DFT results

Q: What does DFT (r2SCAN) give for FeZn<sub>3</sub> (space group Pm-3m, no. 221)?
A: The shear modulus is 58 GPa and the Young's modulus of elasticity is 149 GPa.

Task: estimate the r2SCAN+rVV10 result for MgSb<sub>2</sub>Se<sub>2</sub>Te<sub>2</sub> (space group R-3m, no. 166).
Answer: enthalpy of formation -0.52 eV per atom

Q: What does r2SCAN+U give for Ni<sub>7</sub>O<sub>8</sub> (space group C2/m, no. 12)?
A: The net magnetic moment μ is 0.00 μB/atom.

Task: estimate the DFT (r2SCAN) result for the (151) surface of Ta2NbB2 (space group Cmmm).
Answer: workfunction 3.67 eV

Q: What does r2SCAN+rVV10 give for BF<sub>8</sub>N (space group P-43m, no. 215)?
A: The net magnetic moment μ is 0.00 μB/atom.

Task: estimate the AMSET without the carriers' screening of phonons (r2SCAN's bands fitted to HSE06's, with spin-orbit coupling) result for In2SbP (space group I-42d).
Answer: relative contribution of polar optical phonons to electron scattering in the pure crystal at 300 K 95 %, AMSET peak σS² along the most favourable axis divided by σS² along the least favourable axis at equal n-type doping and 300 K 1.0, maximum n-type power factor along the best axis at 300 K (AMSET) 8.3 μW/(cm K²), electrical conductivity at an electron concentration of 10¹⁹ cm⁻³ and 300 K (AMSET) 2080 S/cm and electron drift mobility μ computed using AMSET at a carrier density of 10¹⁹ cm⁻³ and 300 K 1298 cm²/Vs

Q: What does DFT (PBEsol) give for Ba1 O5 Pd1 Tb2 (space group Pnma)?
A: The enthalpy of formation is -2.76 eV per atom.

Q: What does DFT (PBEsol) give for Be<sub>5</sub>Cu<sub>5</sub>Pd<sub>2</sub> (space group P4/nmm, no. 129)?
A: The volumetric mass density is 7.70 g cm⁻³, the energy above the convex hull of competing phases is 19 meV atom⁻¹ and the DOS at E<sub>F</sub> is 0.31 per eV per atom.